First-principles data

Formula & System & Theory & Remark & ΔE$_{FS}$ vs. DB⁰ + NH$_{3}$(g) [eV] \\
\hline
near-interface Si dangling bond with three O back-bonds at SiO$_{2}$/Si(001) & 3.1 Å into the amorphous SiO2 from interface 1, total charge 0, reaction: Si• + NH3 → Si-NH2 + H & RPBE & one path at one site in one model; the bonds that change differ from those named; the products have a lower arrangement; not checked against measurements & 0.37 \\